[Sn(NO3)(OH)(H2O)] species in an aqueous medium, roughly pyramidal, with the ion at the apex, singlet, ligand bound by 2 O; ligand, in any protonation state: nitrate | B3LYP-D4/C-PCM with no outer waters | internuclear distance between the most positively charged H and the O bonded to it 0.973 Å | zero-point vibrational energy 135.4 kJ mol⁻¹ | CN_Sn 4
aqueous [Rh(C2O4)(H2O)4]⁺ ion, octahedral, singlet, ligand bound by 2 carboxyl O; ligand, in any protonation state: oxalate | B3LYP-D4/C-PCM with no outer waters | internuclear distance between the most positively charged H and the O bonded to it 0.975 Å | zero-point vibrational energy 344.1 kJ mol⁻¹ | CN_Rh 6
aqueous [Ru(C2H7NO)(OH)(H2O)4]⁺, octahedral, singlet, ligand bound by 1 amine N, protonated at alcohol O; ligand, in any protonation state: ethanolamine | B3LYP-D4/C-PCM with no outer waters | internuclear distance between the most positively charged H and the O bonded to it 0.972 Å | zero-point vibrational energy 566.8 kJ mol⁻¹ | CN_Ru 6
aqueous [Ca(C2HO4)(H2O)6]⁺ ion, dodecahedral, singlet, ligand bound by 2 carboxyl O, protonated at carboxyl O; ligand, in any protonation state: oxalate | B3LYP-D4/C-PCM with no outer waters | internuclear distance between the most positively charged H and the O bonded to it 0.983 Å | zero-point vibrational energy 469.2 kJ mol⁻¹ | CN_Ca 8
aqueous species Ge(C2H4NO2)2(OH)4²⁻, octahedral, singlet, ligand bound by 2 amine N; ligand, in any protonation state: glycinate | B3LYP-D4/C-PCM with no outer waters | internuclear distance between the most positively charged H and the O bonded to it 0.967 Å | zero-point vibrational energy 511.0 kJ mol⁻¹ | CN_Ge 6
aqueous [Au(NO3)2(H2O)2]⁺ ion, square planar, singlet, ligand bound by 2 O; ligand, in any protonation state: nitrate | B3LYP-D4/C-PCM with no outer waters | internuclear distance between the most positively charged H and the O bonded to it 0.980 Å | zero-point vibrational energy 220.7 kJ mol⁻¹ | CN_Au 4
[La(HSO4)(H2O)7]²⁺ dissolved in water, square antiprismatic, singlet, ligand bound by 1 sulfuryl O, protonated at sulfuryl O; ligand, in any protonation state: sulfate | B3LYP-D4/C-PCM with no outer waters | internuclear distance between the most positively charged H and the O bonded to it 0.972 Å | zero-point vibrational energy 509.8 kJ mol⁻¹ | CN_La 8
aqueous [Rh(C2H8N2)(H2O)4]³⁺, octahedral, singlet, ligand bound by 2 amine N; ligand, in any protonation state: ethylenediamine | B3LYP-D4/C-PCM with no outer waters | internuclear distance between the most positively charged H and the O bonded to it 0.975 Å | zero-point vibrational energy 584.1 kJ mol⁻¹ | CN_Rh 6